Calculated properties

With DFT (r2SCAN), we obtain for MgTiV2N4 (#51) a D_calc of 5.37 g/cc, an E_coh of 5.81 eV atom⁻¹ and a density of states at the Fermi level of 0.03 per eV per atom.
Calculations on OsAsP (#31) with DFT (r2SCAN) yield a D_calc of 10.31 g/cc, an energy above the lowest-energy combination of other phases of 3 meV/atom and an E_coh of 5.23 eV atom⁻¹.
With r2SCAN+U, we obtain for AgMnF6 (P4/m) a D_calc of 3.87 g/cc, an energy above the lowest-energy combination of other phases of 67 meV/atom and a density of states at the Fermi level of 0.12 per eV per atom.
With DFT (r2SCAN), we obtain for SrPdSi (P213) a D_calc of 5.31 g/cc, an E_coh of 4.33 eV atom⁻¹ and a density of states at the Fermi level of 0.20 per eV per atom.
With DFT (PBE), we obtain for KOCN (#46) a D_calc of 1.96 g/cc, an energy above the lowest-energy combination of other phases of 4 meV/atom and an E_coh of 5.27 eV atom⁻¹.
Calculations on Y2CdO2Br4 (#11) with DFT (r2SCAN) yield a D_calc of 4.91 g/cc, an energy above the lowest-energy combination of other phases of 18 meV/atom and an E_coh of 4.75 eV atom⁻¹.
Calculations on NaNbS2 (#194) with DFT (r2SCAN) yield a D_calc of 4.18 g/cc, an energy above the lowest-energy combination of other phases of -70 meV/atom and an E_coh of 4.79 eV atom⁻¹.
With DFT (r2SCAN), we obtain for akimotoite (MgSiO3) (R-3) a D_calc of 3.81 g/cc, an energy above the lowest-energy combination of other phases of 109 meV/atom and an E_coh of 5.94 eV atom⁻¹. Experiment gives it a density of 3.81 g/cm³ (ilmenite).
With r2SCAN+U+rVV10, we obtain for FeMoCl6 (#163) a D_calc of 3.18 g/cc and an energy above the lowest-energy combination of other phases of -4 meV/atom.
With r2SCAN+rVV10, we obtain for KNbO2S (#99) a D_calc of 3.60 g/cc and an E_coh of 5.53 eV atom⁻¹.
Calculations on Sr5Cr4O9 (Immm) with DFT (r2SCAN) yield a D_calc of 5.23 g/cc.
With DFT (r2SCAN), we obtain for Hf2Ti3S2 (#12) a D_calc of 8.13 g/cc, an energy above the lowest-energy combination of other phases of 75 meV/atom, an E_coh of 5.64 eV atom⁻¹ and a density of states at the Fermi level of 0.72 per eV per atom.
Calculations on Lu2YFe3Al3 (#74) with DFT (r2SCAN) yield a D_calc of 7.15 g/cc, an energy above the lowest-energy combination of other phases of 32 meV/atom, an E_coh of 4.47 eV atom⁻¹ and a density of states at the Fermi level of 0.67 per eV per atom.
Calculations on NaFe4Al8 (#139) with DFT (r2SCAN) yield a D_calc of 4.03 g/cc, an E_coh of 3.92 eV atom⁻¹ and a density of states at the Fermi level of 0.445 per eV per atom.
With r2SCAN+D4, we obtain for C8H6O4S2 (P-1) a D_calc of 1.74 g/cc and an energy above the lowest-energy combination of other phases of 175 meV/atom.
With DFT (r2SCAN), we obtain for Zr3O (#51) a D_calc of 6.76 g/cc, an energy above the lowest-energy combination of other phases of -14 meV/atom, an E_coh of 6.50 eV atom⁻¹ and a density of states at the Fermi level of 0.27 per eV per atom.